GaInS2 (P4/mmm, tetragonal) was studied in PBE, where its ΔH_f equals -0.37 eV per atom.

YAl5N6 (R32) was studied in PBE0, where its calculated energy gap equals 4.02 eV.